DFT results

According to CAM-B3LYP, AgHg2AlSe4 (I-42m, No. 121) has a computed E_g^dir of 3.311 eV.
According to vdW-DF-cx, 1T-TiS2 (P-3m1, No. 164) (+1.12% shear strain between [11-20] and [1-100]) has a N(E) within ~0.2 eV of E_F of 0.183 states/eV per atom, a mean Fermi speed of 3.010 10⁵ m/s, an elastic strain energy of 0.448 meV/atom and a shearing stress (τ) of 0.680 GPa.